First-principles data

amorphous In-Zn oxide (In:Zn = 1:3), O atom (bonded to 1 In and 3 Zn; 3.40 Å from the defect) at an O vacancy with one H 3.2 Å away (charge -1; as H on metal; the missing O was bonded to 4 Zn; the metals nearest to the vacant site are Zn at 1.5 Å, Zn at 1.6 Å, Zn at 2.0 Å, Zn at 2.7 Å and Zn at 3.2 Å)
functional: HSE06 on r2SCAN geometries
remark: such values missed their lab check; a learned potential made the glass; it may ionize in a larger cell; metals trap two of the electrons, and in HSE06 such forms are almost never as stable as charge +1
quadrupole coupling C_Q of ¹⁷O: 4.00 MHz

H2O2* → OOH* + H* on Rh(111) at a MeCp precoverage of 1.9 nm⁻², supercell area of 1.57 nm²
functional: harmonic transition-state theory on RPBE//rev-vdW-DF2
remark: an adsorbed state may be short-lived
log10 of the backward rate constant in s⁻¹ (300 °C, per site at unit coverages): 7.3